Calculated properties

With GFN1-xTB (tight binding), we obtain for Ga2AlPAs2 (space group No. 119) (under biaxial strain of +0.8% in the (001) plane) a strain energy of 0.812 meV/atom and a mean biaxial stress (tension positive) of 0.686 GPa.